DFT results

## Sc2Ge (space group P4/nmm), (001) surface, 7.4 Å film
LDA results
calculated band gap: 0.00 eV

## AgAuCaSr, (110) film, around 8 angstroms thick, outermost silver swapped out for zinc
PBEsol results
work function: 2.82 eV

## AcCN2F (space group #11), boron incorporated on the carbon sublattice (BC), site fraction 1/6
MACE-MPA-0 (machine-learned potential) results
substitution energy: -0.34 eV

## GaP (gallium phosphide) (space group #166), neutral interstitial hydrogen (H_{i}), supercell size: 28 atoms
r2SCAN results
largest shift of a host atom: 0.598 Å